Calculated properties

r2SCAN on r2SCAN+rVV10 geometries run on (101) surface of α-cristobalite SiO2 with a single-silanol density of 4.9 nm⁻², surface O atom (bonded to H, and to C of the adsorbate; donating an H bond to O; 0.5 Å above the adsorbate-free surface's top heavy atom) beside reacted HNCO (turned into CH2NO2 (with OH from the slab, on Si)), areal coverage of 0.61 per square nanometer (remark: other products may be lower) finished: ground-state QTAIM charge of O = -1.25 e, Bader atomic charge q(O) in the core-hole final state, hole charge counted = -0.91 e